{"compound": "monoclinic Al2AsGaN2", "space_group": "P21", "method": "DFT (PBEsol)", "remark": "without LO-TO splitting", "highest zone-center phonon frequency [cm-1]": 661}